Simulation summary

| Compound | Space group | Case | Functional | Remark | Result |
|---|---|---|---|---|---|
| amorphous In-Ga-O with In:Ga = 2:1 | - | O atom (bonded to 4 In; 3.14 Å from the defect) at an O vacancy (charge 0; the missing O was bonded to 2 In and 1 Ga; nearest metals In at 1.7 Å, In at 1.7 Å, Ga at 2.6 Å, Ga at 3.1 Å and Ga at 3.3 Å) | r²SCAN | not checked against measurements; a learned potential made the glass; it may ionize in a larger cell; with the core hole its sign may differ | O 1s XPS binding energy shift (initial-state approximation) referenced to the mean of all O sites in the defect-free film -0.39 eV; initial-state O 1s core-level shift (CLS) from the same atom's binding energy in the pristine structure -0.27 eV |
| Ga0.75Sc0.25N with 2.08% cation-site Gd doping in the layered-hexagonal (h-BN-type) phase, layers held planar | - | fully relaxed, single Ga35Sc12GdN48 SQS | DFT-LDA | the same calculation in HSE06 missed its lab check; 4f levels left out | theoretical E_gap (counting any defect levels) 1.71 eV |
| amorphous Ga-Zn oxide (Ga:Zn = 1:1) | - | interstitial H (charge 0; as H on metal; nearest metals Zn at 1.7 Å, Zn at 2.4 Å, Ga at 2.6 Å, Zn at 2.9 Å and Ga at 3.0 Å) | HSE06 on r2SCAN geometries | not checked against measurements; a learned potential made the glass; this form is never the stable one in HSE06 | root-mean-square width of the entire electron spin resonance spectrum arising from indium, gallium and hydrogen hyperfine interactions 17.9 mT; rms width of the whole ESR spectrum from In, Ga and H hyperfine coupling with the dominant nucleus omitted 1.1 mT; effective fraction of the ~160-atom cell over which the spin is delocalised (participation ratio) 0.032 |
| gas-phase reaction PPh3 → PPh2 + Ph | - | - | PBE0-D3(BJ) | not checked against measurements | BDE at 298 K 329.0 kJ/mol; reaction entropy change at 298 K, 1 bar 202 J/(mol K) |
| diamond cubic Si | Fd-3m | Sn on Si's site next to a vacancy of Si, charge +1, spin 1/2, about C2h symmetry, nucleus: Si with 4 Si at 2.35 to 2.36 Å, 3.89 Å from the atom with the most spin, mean of 4 alike | HSE | sensitive to the k-mesh; the isotropic part lacks core polarization | ²⁹Si HFC Axx (principal value of smallest magnitude) -5.33 MHz; ²⁹Si A-tensor principal component of second-largest magnitude -5.67 MHz; largest-magnitude principal value of the ²⁹Si hyperfine tensor -14.4 MHz |
| amorphous HfO2 with 6.7 OH/nm² | - | reaction OH* + SiMe3(NHSiMe3) → hmds* + H2O (SiMe3(NHSiMe3) = hexamethyldisilazane), slab cell with a surface area of 1.19 nm² | rev-vdW-DF2//r2SCAN+rVV10 | not checked against measurements; one patch of a glass that a learned potential made | ΔEr for forming the adsorbed products from the non-interacting reactants -0.08 eV; overall reaction energy, separated reactants to separated products 0.85 eV; ΔE_rxn (separated reactants → separated products, surface annealed) 0.57 eV; E_des of the gaseous product 0.93 eV |
| AlN(0001) with θ(NH2) = 0.75 and θ(NH3) = 0.25 per top-layer Al atom | - | reaction N-H* + Ru(dmpd)2 → N-Ru(dmpd)* + Hdmpd (Ru(dmpd)2 = bis(2,4-dimethylpentadienyl)ruthenium), 10 Pa gas pressure, 1.00 nm² cell | transition-state theory on ωB97M-V//r2SCAN+rVV10 | r2SCAN+rVV10 missed its lab check on sticking probabilities; a lower path may exist; the polar slab has an unscreened field | Arrhenius activation energy of the reaction from the adsorbed state at 250 °C 2.83 eV; log10(k/s⁻¹) from the adsorbed state at 250 °C -14.6; log10 of the reverse rate constant in s⁻¹ at 250 °C 9.4; base-10 logarithm of the reactive sticking coefficient, 250 °C -24.8 |
| wurtzite AlN co-doped with Zn (8.33% of cation sites) and Hf (8.33% of cation sites) | - | (0001) layer biaxially strained by +1%, one Al40Zn4Hf4N48 quasirandom cell, no configurational averaging | r2SCAN+rVV10 | not checked against measurements | cell parameter a 3.193 Å; c 4.970 Å |
| amorphous SiO2 with 4.1 OH/nm² | - | RuO4 adsorbed on a full inhibitor layer of trimethoxy(propyl)silane (bound by Si(nPr)(OMe)3 + H* → SiC5H13O2* + CH4O; 2.8 per nm²), less one molecule per cell,, slab cell with a surface area of 1.45 nm² | HSE06-D3(BJ)//r2SCAN+rVV10 | not checked against measurements; one patch of a glass that a learned potential made; the slab has a lower form | non-dissociative adsorption energy (negative if bound) -0.69 eV |
| aqueous reaction HF + [Si(OH)(BH3)(SiH3)2]⁻ → [SiF(OH)(BH3)(SiH3)]⁻ + SiH4 | - | 1 M in pure H2O, no dissociation, no explicit solvent waters | LC-ωPBE-D3(BJ)/SMD//B3LYP-D4 | ωB97M-V favors borates' fluorination far too much, to judge by measurements; the continuum hydrates HF too weakly; continuum solvation is poor at so high a charge | Gibbs free energy change for the reaction at 25 °C -133.9 kJ/mol |
| hydrogenated amorphous SiCN with 39 atomic percent hydrogen (simulated as Si36N22C28H54) | - | reaction Si-CH3 + HCl → Si-Cl + CH4 of one molecule with one Si-CH3 bond, for one 1.87 Å Si–C bond selected for low transition-state energy, attacked Si coordinated by 1 N and 3 C, leaving C by 3 H and 1 Si, at 111°, 111° and 112° to the breaking bond | r2SCAN+rVV10 | the glass is a bond-switching model | zero-point vibrational energy correction for the pre-reactive complex with respect to the separated molecule and glass 0.04 eV; ZPE-corrected minus uncorrected reaction energy (relative to the free gas and the empty glass, by-product released to the gas phase) 0.08 eV |
| silicon impurity at the Σ5 (210)[001] symmetric tilt boundary in fcc copper | - | solute coverage of 1.17 nm⁻² | GGA-PBEsol | the same calculation in r2SCAN missed its lab check | min. E_seg, E(most stable segregation site) − E(most stable site in bulk Cu) -0.38 eV |
| low-density amorphous InGaZnO4 (4.75 g/cm³) | - | O atom (bonded to 1 In, 1 Ga and 1 Zn at 1.86 to 2.05 Å), sample 7, generated by quenching, no defect introduced | r²SCAN | such values missed their lab check; a learned potential made the glass | ¹⁷O QCC (C_Q) 4.07 MHz; quadrupole asymmetry parameter η 0.73 |
| hR6-calcium disilicide | - | - | RPBE + Boltzmann transport | the same calculation in r2SCAN missed its lab check | electron-phonon resistivity at 673 K along [100] 72.9 μΩ·cm; electron-phonon resistivity at 673 K along [001] 74.7 μΩ·cm; ρph,avg at 673 K (average over directions) 73.5 μΩ·cm |
| perovskite-type SrTiO3 in which barium replaces 4 of the strontium atoms in 8 formula units | - | one quasi-random cell, (001) film at +2% biaxial strain, space group Ama2, pseudocubic axes a ≤ b, single domain at 0 K and fixed strain | DFT-LDA | the same calculation in r2SCAN+rVV10 missed its lab check; for one orientation of the dopants; the cell is polar, so this may be a frozen ferroelectric's response; omits the quantum motion that keeps real SrTiO3 non-polar | orientationally averaged static dielectric constant 67.2; out-of-plane static κ 95.2; zero-frequency relative permittivity along a 53.2; total (electronic + ionic) dielectric constant along b 53.2; c-axis static dielectric constant 95.2 |
| acetic acid adsorbed on hydroxylated wurtzite ZnO(0001), with 5.6 bridging OH per nm² | - | coverage 0.92 per nm², reacted: split into C2H3O2 (on Zn) and H (on O), 1 O-H bond opened | HSE06-D3//r2SCAN+rVV10 | not checked against measurements; the slab has an unscreened polarization field; other products may be lower | adsorption energy of the reacted state relative to the gas-phase molecule (negative if exothermic) -2.22 eV |